| Formula | Symmetry | Case | Functional | Remark | Result |
|---|---|---|---|---|---|
| Pd2MnTe4 | #141 | - | vdW-DF-cx | - | density of electronic states g(E) within roughly 0.4 eV on either side of the Fermi level 0.661 states/eV per atom; spin polarization near EF -12.07 %; largest atomic spin magnetic moment 3.180 Bohr magnetons |
| Co2PtNiCu4 | #156 | (11-20)-oriented surface, film 6.4 angstroms in thickness | r2SCAN+rVV10 | - | density of electronic states g(E) within roughly 0.2 eV on either side of the Fermi level 0.645 states/eV per atom; spin polarization near EF -45.25 %; largest atomic spin magnetic moment 2.111 Bohr magnetons |
| CoAlGe | #129 | Pb on the Ge site, 1 of 8 replaced | DFT-LDA | doubtful: it includes the strain energy of another functional's geometry | substitutional energy 1.69 eV |
| Y2NiF8 | C2/m | (110) surface, 16.5 Å film | DFT (r2SCAN) | - | CBM depth below vacuum 2.32 eV |
| Sr2Au4InSi3 | P-4m2 | neutral Au vacancy (site 1 of 3), 30-atom cell | DFT-LDA | - | density of electronic states g(E) within roughly 0.4 eV on either side of the Fermi level 0.412 states/eV per atom |
| Nb5W | #65 | neutral Nb monovacancy (next to 12 Nb and 2 W), 24-atom supercell, Nb-rich conditions | hybrid DFT (HSE06) | doubtful: it includes the strain energy of another functional's geometry | energy of formation 3.72 eV |
| Sc5SbTe4 | #87 | (100)-oriented surface, film 9.2 angstroms in thickness | DFT-LDA | - | density of electronic states g(E) within roughly 0.2 eV on either side of the Fermi level 0.729 states/eV per atom |
| Fe2Co5Ni2Si | #123 | (110)-oriented surface, film 3.5 angstroms in thickness | PBEsol+DMFT | - | max. long-lived d moment (PM state) 2.555 Bohr magnetons; instantaneous d-shell moment (maximum over sites) 2.771 Bohr magnetons |
| Sr2Pd2Ag | P4/mbm | (100) surface, 18.5 Å film | DFT-LDA | - | density of electronic states g(E) within roughly 0.2 eV on either side of the Fermi level 0.457 states/eV per atom |
| ZnFePO5 | #2 | - | DFT-LDA | - | calculated ε(lowest unoccupied) − ε(highest occupied) 0.041 eV |
| Fe4ZnGa | #12 | - | DFT (PBEsol) | - | heat of formation -0.07 eV atom⁻¹ |
| InAl3As2Sb2 | #160 | neutral Sb monovacancy (site 2 of 2), 32 atoms/cell | hybrid DFT (HSE06) | - | calculated widest band gap in the vicinity of the Fermi level 0.423 eV |